Compound & Symmetry & Functional & Reflectivity (450 nm) [%] & Reflectivity (550 nm) [%] & Reflectivity (633 nm) [%] & Reflectivity (650 nm) [%] \\
\hline
platinum zinc boride (Pt3ZnB) & R-3m & r²SCAN & 58 & 58 & 58 & 58 \\
gadolinium protactinium manganese silicide (GdPaMn4Si4) & P4/mmm & r²SCAN & 45 & 50 & 48 & 48 \\
intermetallic CaLaPd10 & Pmmm & r²SCAN & 54 & 60 & 62 & 61 \\
Zr2CO & R-3m & r²SCAN & 43 & 64 & 71 & 72 \\
La3Mg3Al8 & Immm & r²SCAN & 63 & 60 & 60 & 60 \\
Ag2Au4Zn5 & C2/m & r²SCAN & 76 & 81 & 84 & 85 \\
lanthanum ruthenium phosphide (La2RuP) & Amm2 & r²SCAN & 52 & 54 & 55 & 55 \\
Zr3Al2 & P4/mbm & r²SCAN & 43 & 42 & 44 & 45 \\